DFT results

AgBS₂ (C2/c, monoclinic), -2% biaxial strain in the (001) plane; ωB97X; calculated minimum vertical band gap: 7.639 eV
Cs2AgRhCl6 (P-3m1), +1% biaxial strain in the (10-10) plane; r²SCAN; calculated minimum vertical band gap: 1.760 eV